DFT results

BiSb2Se2 (C2/m) was studied in r²SCAN+D4, where its ΔE_f equals -0.2 eV/atom.
Within HSE06, rhombohedral LaAlO3 (No. 167) is found to have a ΔE_f of -3.4 eV/atom. Experimentally, it has a formation enthalpy of -1801.6 kJ/mol (perovskite, 298 K).
Within r2SCAN, hexagonal CaRh6SiAs3 (No. 187) is found to have a ΔE_f of -0.8 eV/atom.
rhombohedral Ga2Ti5N3 (No. 166) was studied in PBEsol, where its shear modulus G equals 123 GPa and its E equals 302 GPa.
A neutral missing O atom in tetragonal ZrGeO4 (No. 88) (oxygen chemical potential at its upper limit) was studied in r2SCAN, where its formation energy E_f equals 4.4 eV.
monoclinic CuVO3 (No. 15) was studied in r²SCAN+U, where its ΔE_f equals -1.8 eV/atom.
A Cu interstitial in tetragonal MgHg4Se5 (No. 119) was studied in the study of a defect (r²SCAN+rVV10, against HSE06's band edges), where its E_f(defect) at E_F = (E_V + E_C)/2 for the most favorable chemical potentials equals 0.11 eV and its midgap interstitial formation energy E_form relative to the elemental phase equals 0.11 eV.
FeB-type TiSi was studied in PBEsol, where its computed VBM–CBM gap equals 0.0 eV. In the lab, it shows a band gap of 0 eV (metallic, no gap).
rhombohedral Ba2La2MgTi3O12 (No. 166) was studied in r2SCAN, where its ΔE_f equals -3.5 eV/atom.
Within RPBE, the (10-11) surface of rhombohedral CsMo6Te7 (No. 148) is found to have a work function of 4.0 eV.
ThNiSn (F-43m) was studied in HSE06, where its computed direct band gap equals 0.61 eV and its computed band gap with SOC equals 0.17 eV.
The (010) surface of orthorhombic Ca2BiCrO6 (No. 36) (atoms: as cut) was studied in HSE06, as a correction to r²SCAN+rVV10, where its IP_HSE06 equals 7.68 eV and its EA (HSE06) equals 5.23 eV.
olivine-type Ca2GeS4 was studied in r2SCAN, where its net magnetization equals 0.0 μB per atom.
A neutral missing O atom in orthorhombic MnFeGaO4 (No. 74) was studied in r2SCAN, where its change in net magnetic moment per vacancy equals 2 μB.
Within r²SCAN+rVV10, A15 Nb3Al (Pm-3n) is found to have a mean atomic volume of 17 A^3/atom.
A Hg-on-Al substitution in tetragonal Al2GeTe (No. 122) was studied in the study of a defect (r²SCAN+rVV10, against HSE06's band edges, with one trapped carrier's self-interaction removed), where its E_f(defect) at E_F = (E_V + E_C)/2 for the most favorable chemical potentials equals 0.83 eV.
Within r2SCAN, the (012) surface of monoclinic SmNi2Sn2 (No. 11) (spin-unpolarized) is found to have a work function of 4.2 eV.
Within r2SCAN, the (10-11) surface of La3Pt2 (R-3) is found to have a work function of 2.9 eV.
The (120) surface of orthorhombic LaGaTe2 (No. 26) was studied in r²SCAN+rVV10, where its surface energy equals 0.4 J/m^2.
Within r²SCAN+rVV10, tetragonal Cu3GeSe4 (No. 121) is found to have a ΔE_f of -0.3 eV/atom.
Within r2SCAN, orthorhombic Sc4AsSe2 (No. 63) is found to have a ΔE_f of -1.4 eV/atom.
monoclinic ScSbSe3 (No. 11) was studied in r²SCAN+rVV10, where its ΔE_f equals -1.1 eV/atom.
Within r2SCAN, the (011) surface of orthorhombic ScFeAl (No. 38) is found to have a surface energy of 1.7 J/m^2.
Ce5Zr3O16 (C222) was studied in r2SCAN, where its density equals 6.67 g cm⁻³, its decomposition energy (negative if stable) equals 42 meV per atom and its atomisation energy per atom equals 7.12 eV/atom.